Computed values

unsupported 8-cation-layer ZrO2 (-111) slab cleaved from the monoclinic P21/c phase, 4 O per face in a 44 Å² surface unit cell, each replaced with 2 F by r2SCAN+rVV10 (remark: not checked against measurements) → mean bond length of F bound to 3 cations (inside the film) 2.30 Å, mean Bader charge of F bound to 3 cations (inside the film) -0.80 e